Task: estimate the r2SCAN result for an O atom (bonded to 2 In, 1 Ga and 1 Zn; 2.83 Å from the defect) at interstitial H (charge -1; as H on metal; nearest metals In at 1.9 Å, In at 1.9 Å, Ga at 2.8 Å, Ga at 2.8 Å and Zn at 3.2 Å) in amorphous InGaZnO4 (a-InGaZnO4) (remark: not checked against measurements; a learned potential made the glass; usually not the lowest form at this charge; includes a lasting rearrangement of the glass; without the cell's charged background, about 0.2 eV higher per unit of positive charge; with the core hole its sign may differ).
Answer: initial-state O 1s core-level binding energy shift relative to the O average in the defect-free film -0.14 eV and initial-state O 1s core-level binding energy shift relative to the same atom in the defect-free structure 0.20 eV